Calculated properties

- Si: silicon with 3 B and 1 Ga added, and 3 Si removed, structure 0ba575: PBEsol E − E_initial -0.42 eV